At the r²SCAN level, Ca₂IrZn (Amm2, no. 38) shows a calcium 3d density of states at the Fermi energy per eV per calcium atom of 0.24, an iridium 5d density of states at the Fermi energy per eV per iridium atom of 0.39 and a zinc 3d density of states at the Fermi energy per eV per zinc atom of 0.008.
At the r²SCAN level, LaSc₂MgPt₂ (P-3m1, no. 164) shows a lanthanum 5d density of states at the Fermi energy per eV per lanthanum atom of 1.28, a lanthanum 4f density of states at the Fermi energy per eV per lanthanum atom of 0.090, a scandium 3d density of states at the Fermi energy per eV per scandium atom of 0.86 and a platinum 5d density of states at the Fermi energy per eV per platinum atom of 0.12.
At the r²SCAN level, Cu2ZnAl (P4/mmm) shows a copper 3d density of states at the Fermi energy per eV per copper atom of 0.052, a zinc 3d density of states at the Fermi energy per eV per zinc atom of 0.005 and an aluminum 3p density of states at the Fermi energy per eV per aluminum atom of 0.23.
At the r²SCAN level, TaFe₄Ag (F-43m, no. 216) shows a tantalum 5d density of states at the Fermi energy per eV per tantalum atom of 1.24, an iron 3d density of states at the Fermi energy per eV per iron atom of 1.19 and a silver 4d density of states at the Fermi energy per eV per silver atom of 0.17.
According to r2SCAN+rVV10, Rb₃KPd₂As₂ (Pm, no. 6) has a palladium 4d density of states at the Fermi energy per eV per palladium atom of 0.38, an arsenic 4s density of states at the Fermi energy per eV per arsenic atom of 0.001 and an arsenic 4p density of states at the Fermi energy per eV per arsenic atom of 0.70.
According to r²SCAN, ScMg2Cu3 (P4/mmm) has a scandium 3d density of states at the Fermi energy per eV per scandium atom of 0.87 and a copper 3d density of states at the Fermi energy per eV per copper atom of 0.073.
At the r²SCAN level, Mg2PdCuGa4 (Amm2) shows a palladium 4d density of states at the Fermi energy per eV per palladium atom of 0.13, a copper 3d density of states at the Fermi energy per eV per copper atom of 0.069, a gallium 4s density of states at the Fermi energy per eV per gallium atom of 0.058 and a gallium 4p density of states at the Fermi energy per eV per gallium atom of 0.28.
According to r²SCAN, CrPd₅Se (P4/mmm, no. 123) has a chromium 3d density of states at the Fermi energy per eV per chromium atom of 1.84, a palladium 4d density of states at the Fermi energy per eV per palladium atom of 0.53 and a selenium 4p density of states at the Fermi energy per eV per selenium atom of 0.57.
At the r²SCAN level, LaMg₁₄Al (Amm2, no. 38) shows a lanthanum 5d density of states at the Fermi energy per eV per lanthanum atom of 1.01, a lanthanum 4f density of states at the Fermi energy per eV per lanthanum atom of 0.083 and an aluminum 3p density of states at the Fermi energy per eV per aluminum atom of 0.37.
At the r²SCAN level, ScZrCoIr (F-43m, no. 216) shows a scandium 3d density of states at the Fermi energy per eV per scandium atom of 0.23, a zirconium 4d density of states at the Fermi energy per eV per zirconium atom of 0.42, a cobalt 3d density of states at the Fermi energy per eV per cobalt atom of 0.12 and an iridium 5d density of states at the Fermi energy per eV per iridium atom of 0.17.
According to r²SCAN, Au₂Al₂Sn (P6₃/mmc, no. 194) has a gold 5d density of states at the Fermi energy per eV per gold atom of 0.067, an aluminum 3p density of states at the Fermi energy per eV per aluminum atom of 0.26, a tin 5s density of states at the Fermi energy per eV per tin atom of 0.044 and a tin 5p density of states at the Fermi energy per eV per tin atom of 0.28.
According to r²SCAN, MnRuIrSn (F-43m, no. 216) has a manganese 3d density of states at the Fermi energy per eV per manganese atom of 0.31, a ruthenium 4d density of states at the Fermi energy per eV per ruthenium atom of 0.83, an iridium 5d density of states at the Fermi energy per eV per iridium atom of 0.49, a tin 5s density of states at the Fermi energy per eV per tin atom of 0.014 and a tin 5p density of states at the Fermi energy per eV per tin atom of 0.10.
According to r²SCAN, Ba₂MgAl₃Sn₄ (P-4m2, no. 115) has a barium 5d density of states at the Fermi energy per eV per barium atom of 0.22, an aluminum 3p density of states at the Fermi energy per eV per aluminum atom of 0.24, a tin 5s density of states at the Fermi energy per eV per tin atom of 0.052 and a tin 5p density of states at the Fermi energy per eV per tin atom of 0.22.
At the r2SCAN+U level, Ba₃PbFe₂O₉ (P-3m1, no. 164) shows a barium 5d density of states at the Fermi energy per eV per barium atom of 0.002, a lead 6s density of states at the Fermi energy per eV per lead atom of 0.006, a lead 6p density of states at the Fermi energy per eV per lead atom of 0.015, an iron 3d density of states at the Fermi energy per eV per iron atom of 0.12 and an oxygen 2p density of states at the Fermi energy per eV per oxygen atom of 0.18.
According to r²SCAN, HfSb (P6₃/mmc, no. 194) has a hafnium 5d density of states at the Fermi energy per eV per hafnium atom of 0.93, an antimony 5s density of states at the Fermi energy per eV per antimony atom of 0.003 and an antimony 5p density of states at the Fermi energy per eV per antimony atom of 0.042.
According to r²SCAN, CaCoPt₂Si₂ (Cmmm, no. 65) has a calcium 3d density of states at the Fermi energy per eV per calcium atom of 0.28, a cobalt 3d density of states at the Fermi energy per eV per cobalt atom of 0.46, a platinum 5d density of states at the Fermi energy per eV per platinum atom of 0.20 and a silicon 3p density of states at the Fermi energy per eV per silicon atom of 0.24.
According to r²SCAN, Cu₂NiGaS₄ (I-42m, no. 121) has a copper 3d density of states at the Fermi energy per eV per copper atom of 0.36, a nickel 3d density of states at the Fermi energy per eV per nickel atom of 0.72, a gallium 4s density of states at the Fermi energy per eV per gallium atom of 0.009, a gallium 4p density of states at the Fermi energy per eV per gallium atom of 0.036 and a sulfur 3p density of states at the Fermi energy per eV per sulfur atom of 0.33.
According to r2SCAN+rVV10, In2Ga3Bi2 (C2/m) has an indium 5s density of states at the Fermi energy per eV per indium atom of 0.16, an indium 5p density of states at the Fermi energy per eV per indium atom of 0.21, a gallium 4s density of states at the Fermi energy per eV per gallium atom of 0.087, a gallium 4p density of states at the Fermi energy per eV per gallium atom of 0.25, a bismuth 6s density of states at the Fermi energy per eV per bismuth atom of 0.032 and a bismuth 6p density of states at the Fermi energy per eV per bismuth atom of 0.48.
At the r²SCAN level, Sc₃Pd₄P₄ (Immm, no. 71) shows a scandium 3d density of states at the Fermi energy per eV per scandium atom of 0.40, a palladium 4d density of states at the Fermi energy per eV per palladium atom of 0.19 and a phosphorus 3p density of states at the Fermi energy per eV per phosphorus atom of 0.19.
According to r²SCAN, TaNbPd2 (Pmmm) has a tantalum 5d density of states at the Fermi energy per eV per tantalum atom of 0.98, a niobium 4d density of states at the Fermi energy per eV per niobium atom of 1.09 and a palladium 4d density of states at the Fermi energy per eV per palladium atom of 0.34.
According to r²SCAN, La₂Pt₄Ge₃Si (P-4m2, no. 115) has a lanthanum 5d density of states at the Fermi energy per eV per lanthanum atom of 0.73, a lanthanum 4f density of states at the Fermi energy per eV per lanthanum atom of 0.10, a platinum 5d density of states at the Fermi energy per eV per platinum atom of 0.35, a germanium 4s density of states at the Fermi energy per eV per germanium atom of 0.038, a germanium 4p density of states at the Fermi energy per eV per germanium atom of 0.44 and a silicon 3p density of states at the Fermi energy per eV per silicon atom of 0.26.
According to r²SCAN, Fe₂Ni₅Pd₅ (C2/m, no. 12) has an iron 3d density of states at the Fermi energy per eV per iron atom of 0.37, a nickel 3d density of states at the Fermi energy per eV per nickel atom of 0.78 and a palladium 4d density of states at the Fermi energy per eV per palladium atom of 0.37.
At the r²SCAN level, Ni₅Si₃ (I4cm, no. 108) shows a nickel 3d density of states at the Fermi energy per eV per nickel atom of 0.27 and a silicon 3p density of states at the Fermi energy per eV per silicon atom of 0.19.
According to r²SCAN, HfTiAsP (P-3m1) has a hafnium 5d density of states at the Fermi energy per eV per hafnium atom of 0.42, a titanium 3d density of states at the Fermi energy per eV per titanium atom of 0.62, an arsenic 4s density of states at the Fermi energy per eV per arsenic atom of 0.005, an arsenic 4p density of states at the Fermi energy per eV per arsenic atom of 0.048 and a phosphorus 3p density of states at the Fermi energy per eV per phosphorus atom of 0.030.